B2 NiGa | PBE | density of states within about 0.2 eV of the Fermi level: 0.449 states/eV per atom | mean Fermi velocity: 6.791 10⁵ m/s